* the reaction SiH2I2* → SiHI2* + H* on Co/Si-terminated CoSi(100) precovered with 2.6 acac per nm², 1.56 nm² cell, acac: acetylacetonate: r²SCAN+rVV10//rev-vdW-DF2 (remark: the same calculation in rev-vdW-DF2 missed its lab check on clean surfaces' barriers; it may split as it lands; the slab's lower magnetic state isn't used) E<sub>TS</sub> − E<sub>IS</sub>, with the adsorbed reactant as initial state 0.20 eV
* bond scission of adsorbed AlF<sub>2</sub> that gives AlF* and F* on rhodium (100): rev-vdW-DF2 (remark: this method missed its lab check) E<sub>TS</sub> − E<sub>IS</sub>, with the adsorbed reactant as initial state 0.84 eV
* cleavage of SiCl<sub>4</sub>* into SiCl<sub>3</sub>* + Cl* on a tetragonal MoSi<sub>2</sub>(112) slab terminated by Si and pre-covered by 4.0 N(CH<sub>3</sub>)<sub>2</sub> per nm², 1.24 nm² surface supercell: RPBE//rev-vdW-DF2 (remark: the barrier may be too low, as DFT didn't follow the whole path; the reactant is unbound in this method, so this means little) E<sub>TS</sub> − E<sub>IS</sub>, with the adsorbed reactant as initial state 1.15 eV
* Ru(acac)2(CO)<sub>2</sub>(ads) → Ru(acac)2(CO)(ads) + CO(ads) on B-precovered Ru(10-15) (10.6 B/nm²), 1.69 nm² cell, acac: acetylacetonate: optB88-vdW//rev-vdW-DF2 (remark: the same calculation in rev-vdW-DF2 missed its lab check on clean surfaces' barriers; the surface itself rearranges; the search may have missed a lower arrangement of the layer; DFT didn't follow the whole path) E<sub>TS</sub> − E<sub>IS</sub>, with the adsorbed reactant as initial state 0.77 eV, E<sub>a</sub>,app (from the gas-phase reactant) -2.09 eV
* the reaction Co(CH3N(CH2)CH2CH2N(CH3)CH3)* → Co* + CH3N(CH2)CH2CH2N(CH3)CH3* on Al/Co-terminated CoAl(110) precovered with 4.4 AlCl per nm², 0.91 nm² cell: rev-vdW-DF2 (remark: this method missed its lab check on clean surfaces' barriers; a lower path may have been missed; DFT didn't follow the whole path) E<sub>TS</sub> − E<sub>IS</sub>, with the adsorbed reactant as initial state 1.36 eV, E<sub>TS</sub> − E(separately adsorbed products) 1.10 eV
* reaction NiCp(NO)* → Ni(Cp)* + NO* on Si-terminated NiSi2(111) precovered with 7.8 H per nm², 1.15 nm² surface supercell: rev-vdW-DF2 (remark: this method missed its lab check on clean surfaces' barriers; the layer rearranges into a higher form than its reference, and a lower one may exist) E<sub>TS</sub> − E<sub>IS</sub>, with the adsorbed reactant as initial state 0.59 eV, E<sub>a</sub>,app (from the gas-phase reactant) 0.05 eV
* decomposition of SiClN(CH<sub>3</sub>)<sub>2</sub>* into SiN(CH<sub>3</sub>)<sub>2</sub>* and Cl* over Ni/Si-terminated NiSi(010) (lattice constants ordered b < a < c): r²SCAN+rVV10//rev-vdW-DF2 (remark: the same calculation in rev-vdW-DF2 missed its lab check) E<sub>TS</sub> − E<sub>IS</sub>, with the adsorbed reactant as initial state 0.81 eV
* breakdown of CCO already adsorbed on iridium (100) into CO* and adsorbed C: RPBE//rev-vdW-DF2 E<sub>TS</sub> − E<sub>IS</sub>, with the adsorbed reactant as initial state 0.60 eV